DD-PBE0 gives interstitial hydrogen in amorphous indium gallium zinc oxide (In:Ga:Zn = 5:1:3) (168-atom sample no. 1) (remark: a learned potential made the glass; the activation energy is too high, to judge by measurements) a macroscopic migration barrier, highest saddle on the easiest long-range path minus deepest-site energy, q = +1 of 1.34 eV.

HSE06 (relaxed in HSE06) predicts that O vacancy in amorphous Ga–Zn–O with a cation ratio Ga:Zn of 1:2 (156-atom sample no. 7) (remark: a learned potential made the glass; not checked against measurements; corrected for the glass's own relaxation) has a macroscopic migration barrier, highest saddle on the easiest long-range path minus deepest-site energy, q = +2 of 1.62 eV.

HSE06 hybrid DFT gives H interstitial in amorphous Ga-Zn-O (Ga:Zn = 2:1) (168-atom sample no. 7) (remark: a learned potential made the glass; the activation energy is too high, to judge by measurements) a macroscopic migration barrier, highest saddle on the easiest long-range path minus deepest-site energy, q = +1 of 1.29 eV.

r2SCAN meta-GGA predicts that interstitial H in amorphous In-Ga-Zn oxide (In:Ga:Zn = 2:1:3) (162-atom sample no. 3) (remark: a learned potential made the glass; the activation energy is too high, to judge by measurements) has a macroscopic migration barrier, highest saddle on the easiest long-range path minus deepest-site energy, q = +1 of 1.18 eV.